DFT results

compound & space group & case & theory & calculated largest energy gap near the Fermi level [eV] \\
\hline
Fr$_{2}$Te$_{3}$ & Cc & Bi at the Te position ($\mathrm{Bi_{Te}}$) (5-fold site), 1 out of 18 & HSE06 hybrid DFT & 0.596 \\